1. Mg₂AgBi (space group P4/mmm): r2SCAN reflection dip wavelength λ_dip 540 nm, reflectivity at the dip wavelength 72 %
2. ZrNiRuIn (space group F4̄3m): r2SCAN reflection dip wavelength λ_dip 400 nm, reflectivity at the dip wavelength 43 %
3. Ti₂VAl₃ (space group Cmmm): r2SCAN nearest-neighbour bond length d(Ti–V) 2.75 angstrom, nearest-neighbour bond length d(Ti–Al) 2.77 angstrom, smallest aluminum–aluminum separation d_min 2.78 angstrom
4. Ag6MgMo10O33 (space group P1): r²SCAN+U V/N 13.7 Å³/atom
5. YAu3F12 (space group R-3c): r2SCAN ⟨q_Bader⟩(Y) 2.48 e, ⟨q_Bader⟩(Au) 1.59 e, ⟨q_Bader⟩(F) -0.60 e
6. Ca₂Os₂Ge₂C (space group C2/m): r2SCAN number of 2p electrons per carbon atom in filled states 3.3, barycentre of the filled part of the C 2p band referenced to the Fermi energy -4.48 eV
7. C₁₁H₁₀ClNO₂S (space group P1̄): r²SCAN+rVV10 number of 2p electrons per nitrogen atom in filled states 3.5, centre of gravity of the occupied N 2p states with respect to the top of the valence band -2.72 eV, number of 3p electrons per sulfur atom in filled states 3.9, centre of gravity of the occupied S 3p states with respect to the top of the valence band -2.85 eV, number of 3p electrons per chlorine atom in filled states 5.2, centre of gravity of the occupied Cl 3p states with respect to the top of the valence band -2.20 eV
8. Sr₂Ag₃InGe₄ (space group P4̄m2): r2SCAN interband imaginary permittivity ε″ at 3 eV 13, interband imaginary permittivity ε″ at 5 eV 6.0
9. Sr₂ZnO₃ (space group Pnma): r2SCAN effective electron mass in the b direction 0.32 m_0, effective mass of electrons along the crystallographic a axis 0.37 m_0, electron m* (∥ c) 0.38 m_0
10. La₃SbO₇ (space group Cmcm): r2SCAN effective electron mass in the b direction 0.67 m_0, electron m* (∥ c) 0.71 m_0, effective mass of electrons along the crystallographic a axis 0.74 m_0
11. Ba₂NiIrGa₆ (space group R3̄m): r2SCAN N(EF) including spin-orbit coupling 0.46 per eV per atom
12. La2Co2Sn (space group C2/c): r2SCAN bare plasma frequency ωpl 1.35 eV, √⟨v_F²⟩ 1.67 ×10⁵ m/s, interconnect figure of merit ρλ 49.9 ×10⁻¹⁶ Ω m², lowest plasma frequency ωp 1.21 eV, maximum plasma frequency 1.49 eV, ρ0λ along the best axis 43.4 ×10⁻¹⁶ Ω m²
13. ScPt₆Cu₅ (space group P2/m): r2SCAN ⟨q_Bader⟩(Sc) 1.67 e, ⟨q_Bader⟩(Pt) -0.57 e, ⟨q_Bader⟩(Cu) 0.35 e
14. TiRh₃Ga₂ (space group P4/mmm): r2SCAN V/N 13.9 Å³/atom
15. Ca₂Sb₂O₆(O₂) (space group P1̄): r2SCAN energy spacing of the two uppermost valence bands 0.57 eV
16. La₂Pd₆Si₃ (space group P6̄2m): r2SCAN reflectance at 450 nm 54 %, reflectance at 550 nm 51 %, reflectance at 633 nm 53 %, reflectance at 650 nm 54 %
17. C14 Laves phase TaCo₂: r2SCAN magnetic moment per atom 1.06 μ_B/atom
18. Ca₄CoNi₂C₅ (space group C2/m): r2SCAN energy above the hull (EAH) 12 meV per atom, atomization energy per atom 5.27 eV/atom, volumetric mass density 3.52 g/cm^3
19. Cs₂KYAs₂ (space group Ibam): r²SCAN+rVV10 nearest-neighbour bond length d(Y–As) 2.84 angstrom, nearest-neighbour bond length d(K–As) 3.32 angstrom, nearest-neighbour bond length d(Cs–As) 3.61 angstrom
20. RbK₂Al₃F₁₂ (space group R3̄m): r2SCAN ⟨q_Bader⟩(Rb) 0.91 e, ⟨q_Bader⟩(K) 0.93 e, ⟨q_Bader⟩(Al) 2.64 e, ⟨q_Bader⟩(F) -0.89 e
21. ferrous sulphite (space group Pnma): r²SCAN+U shifted to the HSE06 gap n(0) 1.90, high-frequency dielectric constant ε∞ 3.62, n(589 nm) 1.94, Δn (long-wavelength limit) 0.132, Δn at 589 nm 0.138, Abbe number 37
22. CaInSn4 (space group Cmmm): r2SCAN number of 5p electrons per tin atom in filled states 2.5, barycentre of the filled part of the Sn 5p band referenced to the Fermi energy -3.05 eV
23. BaCdSb₂ (space group I4/mmm): r²SCAN+rVV10 number of 5p electrons per antimony atom in filled states 4.2, barycentre of the filled part of the Sb 5p band referenced to the Fermi energy -2.14 eV
24. Ba₃SnGe₂O₈ (space group P3̄m1): r2SCAN energy spacing of the two uppermost valence bands 1.95 eV
25. KTl₂UTe₄ (space group P2/m): r²SCAN+rVV10 μ0M 0.076 T, P(EF) -8 %
26. Ca₇Mg₂N₆ (space group C2/m): r2SCAN band gap Eg neglecting spin-orbit coupling (r2SCAN) 1.65 eV
27. In₆Sn₅ (space group C2/m): r2SCAN interband imaginary permittivity ε″ at 0.5 eV 183, interband imaginary permittivity ε″ at 0.75 eV 110, interband imaginary permittivity ε″ at 1 eV 76, interband imaginary permittivity ε″ at 1.25 eV 58, interband imaginary permittivity ε″ at 1.5 eV 43, interband imaginary permittivity ε″ at 2 eV 22
28. Cr₂Ti₄O₁₁ (space group P1̄): r²SCAN+U effective mass of electrons 2.10 m_0
29. HgCdS2 (space group P21/m): r²SCAN+rVV10 V/N 24.2 Å³/atom
30. Li₃NpS₄ (space group P2/c): r2SCAN V/N 18.9 Å³/atom
31. Mg₂PdGa (space group P6₃/mmc): r2SCAN (remark: metallic, and in good metals electrons carry most of the heat) K/G 1.83, vl 5.17 km/s, shear sound velocity 2.91 km/s, average acoustic velocity 3.23 km/s, Debye temperature 368 K, κ_min 0.89 W/(m·K)
32. MgAgInSn (space group Cm): r2SCAN number of 5s electrons per tin atom in filled states 1.5, barycentre of the filled part of the Sn 5s band referenced to the Fermi energy -7.57 eV, number of 5p electrons per tin atom in filled states 3.3, barycentre of the filled part of the Sn 5p band referenced to the Fermi energy -3.05 eV